SiH2OC(CH3)(CHC(CH3)(O))* → acac* + SiH2* on Mo(321), acac: acetylacetonate | r²SCAN+rVV10//rev-vdW-DF2 (remark: not checked against measurements) | reaction energy (each species adsorbed separately) -0.56 eV
Al3Sc (scandium trialuminide) [Pm-3m, cubic], freestanding 1.89-nm-thick (111)-oriented thin film, 8 atomic layers, with 3.5 O atoms/nm² adsorbed in an ordered layer on the top face | r²SCAN | height of O above the film's highest atom 0.76 Å | shortest distance from adsorbed O to Al 1.82 Å | shortest distance from adsorbed O to Sc 2.04 Å
an isolated pair of neutral C and Ti atoms, lowest electronic state found, classical scattering by the repulsive part of the potential, by centre-of-mass energy | scalar-relativistic CCSD(T) (remark: not checked against measurements) | momentum-transfer cross section (at 100 eV) 1.90 Å² | momentum-transfer cross section (at 300 eV) 1.10 Å² | momentum-transfer cross section (at 1000 eV) 0.475 Å² | momentum-transfer cross section (at 3000 eV) 0.188 Å²
the gas-phase ion-pair formation e⁻ + Ir(acac)(CO)2 → Ir(acac)(CO)⁻ + CO⁺ + e⁻, acac: acetylacetonato | B2GP-PLYP-D3(BJ)//ωB97X-D3(BJ) (remark: not checked against measurements) | thermochemical threshold energy at 0 K 15.44 eV
a-Al2O3 with an OH site density of 7.2 sites/nm², reaction O-H* + MoO2Cl2 → O-MoO2Cl* + HCl at a full inhibitor layer of bis(dimethylamino)dimethylsilane (bound by SiMe2(NMe2)2 + H* → SiC4H12N* + C2H7N; 1.8 per nm²), less one molecule per cell,, 1.11 nm² cell | r²SCAN+rVV10 (remark: one patch of a glass that a learned potential made; the slab has a lower form) | Bader charge of the reacting O atom at the transition state -1.30 e | Bader charge of the reacting H atom at the transition state 0.52 e | Bader charge of the reacting Mo atom at the transition state 2.57 e | Bader charge of the reacting Cl atom at the transition state -0.59 e
a-SiO2 with an OH site density of 4.1 sites/nm², reaction O-[C4H12NSi]* + Mo(NtBu)2(NMe2)2 → O-Mo(NtBu)2(NMe2)* + [C4H12NSi]NMe2 (Mo(NtBu)2(NMe2)2 = bis(tert-butylimido)bis(dimethylamido)molybdenum) at a full inhibitor layer of bis(dimethylamino)dimethylsilane (bound by SiMe2(NMe2)2 + H* → SiC4H12N* + C2H7N; 2.1 per nm²), less one molecule per cell,, 1.45 nm² cell | HSE06-D3(BJ)//r²SCAN+rVV10 (remark: not checked against measurements; one patch of a glass that a learned potential made; the reference layer relaxed to a lower form; the slab has a lower form) | transition-state energy (relative to the separated reactants) 0.76 eV | activation barrier (from the adsorbed state) 1.76 eV | reaction energy (from the separated reactants to the adsorbed products) -0.36 eV | reaction energy (from the separated reactants to the separated products) 0.41 eV
N on O's site in amorphous In-Ga-Zn oxide (In:Ga:Zn = 3:2:1), at an O site originally bonded to Ga at 1.85 Å, Ga at 1.97 Å, In at 2.25 Å, In at 2.63 Å | HISS (remark: a learned potential made the glass; not checked against measurements, and a related check on crystals missed; a single hole may be bound too weakly; one site in one model; includes a lasting rearrangement of the glass) | effective correlation energy U 0.35 eV
anatase TiO2 with 2 Sc for Ti and 2 interstitial Li in 8 formula units, lowest arrangement found, stress-free, space group P-1 | r²SCAN+rVV10 (remark: not checked against measurements; functionals give different space groups) | mean bond length of Sc 2.078 Å | shortest bond of Sc 2.028 Å | effective coordination number of Sc 5.9 | largest displacement of Sc from its ideal site 0.02 Å | mean bond length of Ti 1.946 Å | shortest bond of Ti 1.850 Å
S interstitial defect inside an unsupported 2H-MoS2 monolayer with 4% in-plane biaxial tensile strain | r²SCAN+rVV10 + spin-orbit coupling (remark: the same atoms are lower as another defect; such values missed their lab check) | transition level above valence band (+1/0) -0.04 eV | transition level below conduction band (+1/0) 0.91 eV | transition level relative to the vacuum level (+1/0) -5.94 eV | transition level above valence band (0/-1) 1.30 eV | transition level below conduction band (0/-1) -0.43 eV | transition level relative to the vacuum level (0/-1) -4.60 eV
a-In-Ga-O (cation ratio In:Ga = 1:2), In atom (bonded to 5 O at 2.05 to 2.20 Å), defect-free, quenched sample 2 | r²SCAN with semicore states (remark: such values missed their lab check, which had only other elements; a learned potential made the glass) | quadrupole coupling C_Q of ¹¹⁵In -264 MHz
(001)-oriented polar orthorhombic Hf0.5Zr0.5O2 (space group Pca2_1) between short-circuited (110)-oriented molybdenum electrodes, 8 cation planes thick, ordered alloy, bcc Mo strained to fit the film, abrupt single-domain model, polarization counted from cubic fluorite, with Nb in place of all the outermost cations and 1/2 O added for each outermost cation at its top interface, polarized toward the top interface | r²SCAN+rVV10 (remark: not checked against measurements) | out-of-plane electric field in the film (negative if it opposes the polarization) -0.2 MV/cm
amorphous InGaZnO4 cooled from the melt at 270 K/ps, O atom (bonded to 1 In, 2 Ga and 1 Zn; 3.08 Å from the defect) at interstitial H (charge -1; as H on metal; nearest metals Ga at 1.6 Å, Zn at 3.0 Å, In at 3.0 Å, Zn at 3.1 Å and Ga at 3.2 Å) | HSE06 on r²SCAN geometries (remark: such values missed their lab check; a learned potential made the glass; usually not the lowest form at this charge; includes a lasting rearrangement of the glass) | quadrupole coupling C_Q of ¹⁷O -3.79 MHz